Simulation summary

With RPBE, we obtain for Ge1 Mg1 Pt2 (P63/mmc, hexagonal) (slab: large) a DFT-RPBE adsorption energy E_ads of H of -0.30 eV.

With r2SCAN+U, we obtain for Fe3 Li5 O10 Ti2 (P-1, triclinic) a compression modulus of 120 GPa.

With DFT (r2SCAN), we obtain for the (1-20) facet of Co1 Mn3 Ru9 (P1, triclinic) a specific surface energy of 2.45 J/m2.

Calculations on BaC2O2N4·3H2O (P21/c, monoclinic) with G0W0@r2SCAN yield a computed electronic energy gap Eg in the G0W0 approximation of 7.78 eV.

Calculations on the (0001) facet of Ga2 Hf5 N3 (R-3m, rhombohedral) (sites: 1) with RPA, on RPBE's structures yield a CO adsorption energy (RPA) of -2.26 eV.

With r2SCAN+D4, we obtain for 1T-titanium(IV) sulfide a modulus of elasticity in shear of 28 GPa and a Young's modulus of 69 GPa.

With r2SCAN+U, we obtain for the (010) surface of BiMnO(AsO4) (P-1) a specific surface energy of 0.62 J/m2.

Calculations on Cu2 Ge1 Mg1 Se4 (Pmn21, orthorhombic) with an optimally tuned hybrid (PBE-based, with a spin-orbit correction) yield a computed Eg^dir − Eg (optimally tuned hybrid) of 0.00 eV.

With DFT-LDA, we obtain for the (11-20) surface of NiAuSn2 (P-3m1) (no spin) a workfunction of 4.83 eV.

With DFT (r2SCAN), we obtain for Co1 Ga5 U1 (P4/mmm, tetragonal) a maximum local magnetic moment of 2.16 Bohr magnetons, a magnetization of 0.00 T, an absolute spin polarisation at the Fermi level of 0.00 % and a min(E_non-FM) − EFM of -81 meV per magnetic atom.

With DFT (r2SCAN), we obtain for As6 Ba1 Pt4 (C2/c, monoclinic) a density of 10.25 g/cm³, an energy relative to competing phases of -49 meV atom⁻¹ and a cohesive energy of 4.58 eV atom⁻¹.

With hybrid DFT (HSE06), we obtain for Ba12 La7 Nb8 O60 Ti8 Tm1 (P3m1, trigonal) (remark: 4f levels left out) a computed Eg of 4.05 eV.

Calculations on As2 In2 Sr1 (P63/mmc, hexagonal) with hybrid DFT (HSE06) yield a computed min. direct gap of 0.27 eV.

Calculations on Bi2S (P-3m1) with r2SCAN+D4 yield a density of 8.25 g/cm³, an energy relative to competing phases of 39 meV atom⁻¹ and a total DOS at the Fermi energy of 0.06 per eV per atom.

With DFT (r2SCAN), we obtain for the (100) facet of Ba1 Nd1 O6 Sb1 Sr1 (F-43m, cubic) a specific surface energy of 1.06 J/m2.

With band alignment in G0W0 (on r2SCAN's bands), we obtain for the (110) surface of KGaTe2 (I-42d) (remark: about 0.5 eV more on a face of like energy) an IP (G0W0) of 5.56 eV, a G0W0 electron affinity of 3.04 eV and a G0W0 driving force for oxygen evolution at pH 7 of 0.30 eV.